Simulation summary

Compound  Space group  Functional  Remark  Result
Ag3ZrBr8  R-3m  r2SCAN+rVV10  -  worst-axis resistivity scaling figure of merit ρ0 × λ 153 ×10⁻¹⁶ Ω m²; degree of spin polarization of the current -98 %
La3Y2Co2  C2/m  r²SCAN  metallic, and in good metals electrons carry most of the heat  bulk modulus divided by modulus of rigidity 1.98; speed of longitudinal sound waves 3.17 km/s; shear-wave speed cs 1.74 km/s; Debye sound velocity vD 1.94 km/s; Debye temperature θD 190 K; κ_min 0.40 W/mK
WPd4Ag  Pmmm  r²SCAN  -  imaginary part of the dielectric constant due to interband transitions at 0.5 eV 39; imaginary part of the dielectric constant due to interband transitions at 0.75 eV 33; imaginary part of the dielectric constant due to interband transitions at 1 eV 40; imaginary part of the dielectric constant due to interband transitions at 1.25 eV 51; imaginary part of the dielectric constant due to interband transitions at 1.5 eV 39; imaginary part of the dielectric constant due to interband transitions at 2 eV 28
Ni2Pt3Ga3  P6_3/mcm  r²SCAN  -  mean Ni Bader volume 11.4 Å3; mean Pt Bader volume 18.2 Å3; mean Ga Bader volume 10.5 Å3
Rb2AsO3F  Pnma  r²SCAN  -  ΔHf -2.0 eV per atom
Sc2Zr3In3  Pmmm  r²SCAN  -  cell volume per atom 22 Å3/atom
Sc2Hf2Rh3  R-3m  r²SCAN  -  compression modulus 132 GPa
Na2LiAlP2  Cmce  r²SCAN  -  average electron effective mass 0.64 m0